{"compound": "diamond cubic Si", "system": "Sc_{i}, charge +1, spin 1, about C3v symmetry, nucleus: Sc with 10 Si at 2.50 to 2.82 Å, part of the defect and with the most spin", "method": "HSE06", "remark": "not checked against measurements; the ground state is unsure", "eQV_zz/h at the ⁴⁵Sc nucleus [MHz]": -5.38, "quadrupolar asymmetry parameter ηQ": 0.00}
{"compound": "gas-phase dissociative ionization e⁻ + SiHMe3 → SiMe3⁺ + H + 2 e⁻", "method": "ωB97M-V//ωB97X-D3(BJ)", "remark": "not checked against measurements", "thermochemical threshold Eth(0 K) [eV]": 10.10}
{"compound": "α-cristobalite SiO2(101) with 4.9 Q³ silanols/nm²", "system": "Cl atom (in Cl2HfO; bonded to Hf; accepting an H bond from O; one of 2 alike) of the adsorbed product of the step O-HfCl3* + O → O-HfOCl2* + Cl (earlier: HfCl4 binds at O-H and loses Cl as HCl), coverage 0.61 per nm²", "method": "r2SCAN ΔSCF on r2SCAN+rVV10 geometries", "remark": "its lab check passed, but had no case like this; the product may have lower forms", "Cl 2p3/2 binding energy (referenced to the vacuum level of the adsorbate-free surface, calibrated to one measured line) [eV]": 205.05}
{"compound": "gaseous RuMeF2", "system": "name: difluoro(methyl)ruthenium", "method": "CCSD(T)//ωB97X-D3(BJ)", "remark": "not checked against measurements; a ground state's spin is unsure", "adiabatic ionization energy [eV]": 9.64}
{"compound": "hexagonal MoP", "space_group": "P-6m2, no. 187", "system": "freestanding 1.75 nm thick membrane with (0001) surface orientation, made, 11 atomic layers, both faces Mo-terminated, with 5.5 O atoms/nm² adsorbed in an ordered layer on the top face, 300 K, current along [11-20]", "method": "r2SCAN", "remark": "not checked against measurements", "width-normalised Sharvin conductance GSh/W [G₀/nm]": 11.2, "G_ballistic/A [×10¹⁵ S/m²]": 0.494, "area-normalized ballistic conductance relative to bulk": 0.824, "fraction of bulk conductivity at the same constant scattering time": 0.526, "ballistic conductance ratio G/G_clean (same crystallographic direction)": 0.893}
{"compound": "amorphous Al2O3 with a surface OH density of 7.2 nm⁻²", "system": "band of the bend of OH bonded to two Al (the 5th highest in wavenumber of 6 such; one mode per cell), 1.1 nm² cell", "method": "r2SCAN+rVV10", "remark": "not checked against measurements; one small patch, and a learned potential made the glass", "infrared intensity per cell for polarization perpendicular to the surface [km/mol]": 0.0}
{"compound": "monoclinic HfO2", "space_group": "P21/c", "system": "Y on Hf's site next to a vacancy of O, charge 0, spin 1/2, on the O site with 3 Hf at a mean 2.08 Å, about C1 symmetry, nucleus: Hf with 7 O at 2.04 to 2.25 Å, 3.38 Å from the atom with the most spin", "method": "HSE06", "remark": "hardly checked against measurements for such a metal; the orbital term is left out, and may be large; the isotropic part lacks core polarization", "¹⁷⁷Hf isotropic hyperfine parameter a_iso [MHz]": 16.1, "axial hyperfine constant b of hafnium-177 with A∥ = a + 2b [MHz]": 0.44}
{"compound": "cubic PdMgLiSb", "space_group": "F-43m, no. 216", "system": "r2SCAN structure", "method": "PBEsol + Boltzmann transport with a constant mean free path", "remark": "not checked against measurements; the lattice has imaginary phonons at 295 K in one or more functionals", "Δρ⊥/ρ0 (orbital, averaged over three axes, Bλ = 100 T·nm) [%]": 2.8, "Δρ⊥/ρ0 (orbital, averaged over three axes, Bλ = 1000 T·nm) [%]": 91, "longitudinal orbital MR ratio [ρ(B) − ρ(0)]/ρ(0) at Bℓ = 100 T nm, three-axis mean [%]": 2.2, "longitudinal orbital MR ratio [ρ(B) − ρ(0)]/ρ(0) at Bℓ = 1000 T nm, three-axis mean [%]": 30}
{"compound": "wurtzite AlN co-doped with Ca (8.33% of cation sites) and Si (8.33% of cation sites)", "system": "stress-free, one quasi-random Al40Ca4Si4N48 cell", "method": "r2SCAN", "remark": "the same calculation in HSE06 missed its lab check", "theoretical band-gap energy (counting any defect levels) [eV]": 3.6}
{"compound": "InGaZnO4 in the amorphous state", "system": "In atom (neighbours O at 2.03, 2.08, 2.09, 2.25 and 2.49 Å; nearest metal Ga at 3.23 Å; 4.23 Å from the defect) at an O vacancy (charge +1; the missing O was bonded to 1 In, 2 Ga and 1 Zn; nearest metals Ga at 1.8 Å, Zn at 2.1 Å, In at 2.3 Å, Ga at 2.3 Å and Ga at 3.4 Å)", "method": "r2SCAN", "remark": "a learned potential made the glass; it may ionize in a larger cell; this form is never the stable one in HSE06", "s contribution to the local spin moment in the PAW sphere [electrons]": 0.009, "p contribution to the atom's net spin in its projector augmented-wave (PAW) sphere [electrons]": 0.004, "d component of the site-projected spin magnetisation (PAW sphere) [electrons]": 0.000}
{"compound": "monoclinic (P21/c) HfO2 with Nd on 6.25% of the cation sites and compensating vacancies on 1.56% of the O sites", "system": "clamped to the polar phase's (001) plane at +2% biaxial strain, in its own lowest orientation, one quasi-random Hf30Nd2O63 cell", "method": "r2SCAN+rVV10", "average Z*_Born(Nd) [e]": 4.14, "average Z*_Born(Hf) [e]": 5.12, "average Z*_Born(O) [e]": -2.57}
{"compound": "TiN(111), with a full layer of O in the places of the next N, and H on one O in three", "system": "etch step *Ti + *OH + HCl(g) → *Ti-Cl + H2O(g) (HCl turning OH into H2O), 0.93 nm² cell", "method": "r2SCAN+rVV10", "remark": "a structure isn't fully relaxed", "atomic charge of the reacting O atom at the transition state from Bader analysis [e]": -1.28, "atomic charge of the reacting Cl atom at the transition state from Bader analysis [e]": -0.66, "atomic charge of the reacting H atom at the transition state from Bader analysis [e]": 0.64}
{"compound": "Ru(0001) with one hcp-bound O atom per four top-layer Ru atoms (2×2 periodicity)", "system": "surface Ru atom (bonded to H and 9 Ru, and to Al of the adsorbate; 1.2 Å below the adsorbate-free surface's top heavy atom; one of 2 alike) beside reacted AlH3(NMe3) (split into C3H11AlN (on O and Ru) and H (on Ru)), coverage 0.99 per nm²", "method": "r2SCAN ΔSCF on r2SCAN+rVV10 geometries", "remark": "its lab check passed, but had no case like this; other products may be lower", "binding energy Eb of the ruthenium 3d5/2 level with respect to the Fermi energy after calibration to one experimental line [eV]": 279.71, "ΔBE(Ru 3d5/2) vs. the substrate peak [eV]": -0.28, "initial-state contribution to the Ru 3d5/2 core-level shift relative to the substrate peak [eV]": -0.36, "final-state component of the Ru 3d5/2 CLS (referenced to the substrate line) [eV]": 0.08}
{"compound": "Ge-terminated Si(001)-(2×1), clean apart from the reaction site, with Ge as the top atomic layer", "system": "reaction SiHCl2* → SiCl2* + H* (decomposition of an adsorbed fragment; the group's H moves to a surface Ge atom that is two bonds from its site, and its Si atom bonds to a surface Ge atom that is three or more bonds from its site) at the two atoms of one dimer (Ge-SiHCl2 and Ge-H), 2.36 nm² cell", "method": "transition-state theory on RPBE//r2SCAN+rVV10", "remark": "r2SCAN+rVV10 missed its lab check on barriers; a bare dimer is flat rather than buckled in some state; a lower path may exist; a spin crossing wasn't calculated; its electronic state is in doubt", "log10 of the rate constant in s⁻¹ at 400 °C": 0.2, "log10 of the rate constant in s⁻¹ at 600 °C": 3.1, "log10 of the rate constant in s⁻¹ at 800 °C": 4.9, "log10 of the rate constant in s⁻¹ at 1000 °C": 6.1}
{"compound": "monolayer MoS2 with F_S substitutions at a density of 11.5 nm⁻²", "system": "1.40 nm² cell", "method": "r2SCAN+rVV10", "remark": "from a provisional projection", "mean ICOHP in the starting surface of the molybdenum–sulfur back bonds that remain intact, surface Mo subsequently bonded to 3 added F [eV]": -3.46, "mean ICOHP of remaining molybdenum–sulfur back bonds after the modification at surface Mo attached to 3 added F [eV]": -3.66}
{"compound": "bare W(110) surface", "system": "C atom (in C3H7Si; bonded to 2 H, C and Si) of reacted Si(nPr)Cl3 (split into C3H7Si (on W) and 3 × Cl (on W)), coverage 0.88 per nm²", "method": "r2SCAN ΔSCF on r2SCAN+rVV10 geometries", "remark": "not checked against measurements; other products may be lower", "core-level C 1s binding-energy shift (relative to C bonded to 2 H, C and Si in gaseous Si(nPr)Cl3, after adding the adsorbate-free surface's work function) [eV]": -1.71, "initial-state part of the C 1s shift (relative to C bonded to 2 H, C and Si in gaseous Si(nPr)Cl3, after adding the adsorbate-free surface's work function) [eV]": 0.40, "final-state (screening) part of the C 1s shift (relative to C bonded to 2 H, C and Si in gaseous Si(nPr)Cl3, after adding the adsorbate-free surface's work function) [eV]": -2.11}
{"compound": "the aqueous cleavage of the Si-O bond of Si(CH3)(OH)2-OSiH3 (a cluster model of a low-k organosilicate) by acid hydrolysis with H3O⁺", "system": "3 further explicit waters, etchant at 1 mol/L, associative path", "method": "ωB97M-V/SMD//B3LYP-D4", "remark": "this method missed its lab check; probably too high, as the hydronium must stay beside the bond", "gas-phase electronic component of the free-energy barrier at 25 °C [kJ/mol]": -18.0, "implicit solvation contribution to the free energy barrier at 25 °C [kJ/mol]": 45.7, "ZPE part of the Gibbs barrier (25 °C) [kJ/mol]": 3.8, "thermal enthalpy contribution to the Gibbs free energy of activation at 25 °C [kJ/mol]": -3.9, "entropy term (-TΔS) of the free energy barrier at 25 °C [kJ/mol]": 60.1}
{"compound": "BH2 adsorbed on Mo(110) precovered with 2.9 (CH3)3CN per nm²", "system": "1.75 nm² cell", "method": "rev-vdW-DF2", "remark": "this method missed its lab check on clean surfaces", "ΔE_form (ref. BH3(g) and H2(g)) [eV]": -2.37}
{"compound": "the reactant complex of the gas-phase reaction Ru(cymene) + Si(OH)4 → RuH(OSi(OH)3)(cymene)", "system": "triplet; second reactant: a molecular model of a silanol, in a model with no Si-H; surface modeled: silica; cymene: p-cymene", "method": "ωB97X-D3(BJ) (ωB97X-V for some structures)", "relative entropy at 298 K and 1 bar (vs. separated reactants) [J/(mol K)]": -182.8}
{"compound": "amorphous In-Ga-Zn oxide (In:Ga:Zn = 5:1:6)", "system": "Zn atom (bonded to 5 O at 1.94 to 2.25 Å), defect-free, quenched sample 1", "method": "r2SCAN with semicore states", "remark": "such values missed their lab check; a learned potential made the glass", "zinc-67 quadrupolar coupling C_Q [MHz]": 13.3}
{"compound": "Al(CH3)3I* + ScI2* -> Al(CH3)2I* + Sc(CH3)I2* on Al/Sc-terminated Al3Sc (111)", "method": "harmonic transition-state theory on RPBE//rev-vdW-DF2", "remark": "an adsorbate has partly split; the saddle is only one stage's, and another may be higher; DFT didn't follow the whole path", "lg(kf/s⁻¹) at 200 °C, site-normalised, unit coverages": 8.1, "lg(kf/s⁻¹) at 300 °C, site-normalised, unit coverages": 8.9, "lg(kf/s⁻¹) at 400 °C, site-normalised, unit coverages": 9.4}
{"compound": "zinc blende Ga0.75Sc0.25N doped with 16.7% La on the cation sites", "system": "stress-free, one quasi-random Ga28Sc12La8N48 cell", "method": "r2SCAN+rVV10", "remark": "the same calculation in HSE06 missed its lab check", "theoretical band-gap energy (counting any defect levels) [eV]": 2.0}
{"compound": "the gas-phase dissociative ionization e⁻ + H2CN → HCN + H⁺ + 2 e⁻", "system": "parent molecule: methaniminyl radical", "method": "B2GP-PLYP-D3(BJ)//ωB97X-D3(BJ)", "remark": "not checked against measurements", "thermochemical threshold Eth(0 K) [eV]": 14.59}
{"compound": "HCl adsorbed on Si-terminated tetragonal MoSi2(112) precovered with 3.2 CH per nm²", "system": "1.24 nm² cell", "method": "optB88-vdW//rev-vdW-DF2", "remark": "the same calculation in rev-vdW-DF2 missed its lab check on clean surfaces", "adsorption energy (negative values indicate binding) [eV]": -0.33, "ΔΔE_ads vs. clean surface (positive = weaker binding) [eV]": -0.03}
{"compound": "the reaction Al(CH3CH(CH2)CH3)2Cl* → Al(CH3CH(CH2)CH3)2* + Cl* on Al-terminated Al3Ta(110)", "method": "r2SCAN+rVV10//rev-vdW-DF2", "remark": "the same calculation in rev-vdW-DF2 missed its lab check; a pose with a barely broken bond is lower; the top lies below the separated reactants or products", "intrinsic activation energy of the surface step, from the adsorbed reactant [eV]": 0.43}
{"compound": "amorphous Ga-Zn oxide (Ga:Zn = 5:1)", "system": "O atom (bonded to 3 Ga; to 4 Ga without the defect; 2.34 Å from the defect) at an O vacancy holding one H (charge +1; as H on metal; the missing O was bonded to 2 Ga and 2 Zn; nearest metals Ga at 1.9 Å, Zn at 2.0 Å, Zn at 2.3 Å, Ga at 2.4 Å and Ga at 3.2 Å)", "method": "r2SCAN", "remark": "such values missed their lab check; a learned potential made the glass", "¹⁷O NMR quadrupolar coupling parameter C_Q [MHz]": 5.58, "ηQ": 0.04}
{"compound": "reaction 3 Ni2Si(s) + Si3H8(g) → 6 NiSi(s) + 4 H2(g)", "method": "r2SCAN+rVV10//rev-vdW-DF2", "remark": "not checked against measurements", "electronic reaction energy ΔEr [eV]": -1.71, "reaction free energy at 200 °C with each gas at 1 bar [eV]": -3.09, "reaction free energy at 300 °C with each gas at 1 bar [eV]": -3.33, "reaction free energy at 400 °C with each gas at 1 bar [eV]": -3.59}
{"compound": "N/CoSi(100) adlayer system with atomic N on the mixed Co/Si termination", "system": "1.17 nm² cell", "method": "rev-vdW-DF2", "remark": "lies above a mixture of thinner and denser layers in rev-vdW-DF2", "work function at a coverage of 5.1 per nm² [eV]": 5.28, "mean Bader charge per adsorbate at 5.1 per nm² [e]": -1.85}
{"compound": "Pca21-phase Hf0.5Zr0.5O2 with tin on 6.25% of its cation sites and charge-uncompensated vacancies on 3.12% of its O sites", "system": "stress-free, one quasi-random Hf15Zr15Sn2O62 cell, uniform polarization reversal with oxygen crossing the cation planes, through Pbcm", "method": "HSE06 on r2SCAN+rVV10 geometries", "remark": "not checked against measurements", "ΔEsw (switching barrier) [meV per formula unit]": 159.3}
{"compound": "amorphous Ta2O5 with 4.7 OH per nm²", "system": "tetrakis(ethylmethylamido)hafnium adsorbed, 1.27 nm² cell, gas at 10 Pa", "method": "transition-state theory on rev-vdW-DF2//r2SCAN+rVV10", "remark": "not checked against measurements; crowded by its periodic images; one patch of a glass that a learned potential made; the slab has a lower form", "log10 of the fractional coverage of physisorbed or chemisorbed intact molecules in equilibrium with the gas at 250 °C, not counting reactions": -2.7}
{"compound": "gas-phase dissociative electron attachment e⁻ + Mo(CO)3(CNMe) → Mo(CO)3⁻ + CNMe", "system": "CNMe: methyl isocyanide", "method": "PBE0-D3(BJ)//ωB97X-D3(BJ)", "remark": "not checked against measurements", "thermochemical threshold Eth(0 K) [eV]": 0.58}
{"compound": "diamond-cubic Ge", "space_group": "Fd-3m", "system": "interstitial Li, with the pure elements as reservoirs", "method": "rev-vdW-DF2 with HSE06 band edges", "remark": "an unsure finite-size correction; a lower state may be missing; not checked against measurements", "defect formation energy with EF halfway between the VBM and CBM [eV]": 0.03, "lowest-formation-energy charge state at midgap [e]": 1}